Simulation summary

| compound | space group | method | result |
|---|---|---|---|
| cubic Cs2MoI6 | Fm-3m | r2SCAN+U+rVV10 | E_form -1.01 eV per atom |
| orthorhombic Pb2SnSe3 | Immm | r2SCAN+rVV10 | 4p-projected electron count per Se site in the occupied bands 4.6; barycentre of the filled part of the Se 4p band referenced to the valence band edge Ev -3.09 eV |
| orthorhombic FrTlNiF6 | Imma | r2SCAN+U shifted to the HSE06 gap | E_onset (direct absorption, α = 1/μm) 3.60 eV; calculated blueshift of the absorption onset from the bandgap 0.51 eV; E_onset (direct absorption, α = 10/μm) 5.45 eV; direct-transition absorption coefficient α(589 nm) 0.00 per μm; ideal solar conversion efficiency of a 0.5 micron thick PV cell without phonon-assisted absorption 1.2 % |
| monoclinic AuSnSbTe3 | P21/m | r²SCAN | band gap Eg neglecting spin-orbit coupling (r2SCAN) 0.39 eV |
| trigonal YInMo2O8 | P-3m1 | r2SCAN+U | Mo–O nearest-neighbor distance 1.72 Å; Y–O nearest-neighbor distance 2.24 Å; In–O nearest-neighbor distance 2.92 Å |
| rhombohedral SbSiSe3 | R-3 | GW (G0W0 from r2SCAN) | calculated smallest valence-to-conduction band separation at the same k-point 1.18 eV; quasiparticle renormalization factor Z at the VBM 0.76; quasiparticle weight at the conduction band minimum 0.78; calculated E_gap with SO coupling 1.09 eV; calculated lowest direct energy gap with spin–orbit effects 1.09 eV |
| rhombohedral Rb4ZnF6 | R-3c | r2SCAN + spin-orbit coupling | spin-orbit-induced spin splitting in the valence band 0.00 meV; valence-band spin-splitting coefficient α 0.00 eV Å; SOC-induced conduction-band spin splitting 0.00 meV; spin-splitting coefficient αCB 0.00 eV Å |
| cubic SrZn | Pm-3m | r²SCAN | ε1 at 633 nm -7.4; imaginary part of the dielectric function at 633 nm 12 |
| monoclinic Pd7Cu3 | C2/m | r²SCAN | V/N 14.0 Å³ per atom |
| orthorhombic Sr3Al2 | Cmmm | r²SCAN | free-carrier plasma energy without interband screening 2.53 eV; smallest eigenvalue of the unscreened plasma frequency tensor 2.22 eV; ħω of the lowest plasmon 9.49 eV; localized surface plasmon resonance quality factor −ε1/ε2 at 633 nm 0.36; solar absorptivity of the opaque material 46 %; visible light transmittance of a 10 nm film 42 % |
| Sr2Ca2Au3 | R-3m | r²SCAN | CIE 1976 lightness 84; a* value -4; CIE 1976 b* coordinate 35; C*ab 35 |
| RbK3Cu2P2 | Pm | r2SCAN+rVV10 shifted to the HSE06 gap | n∞ 2.42; optical dielectric constant 5.85; real refractive index (589 nm) 2.84; birefringence Δn at long wavelengths 0.390; double refraction for 589 nm light 0.793; E_onset (direct absorption, α = 1/μm) 2.23 eV |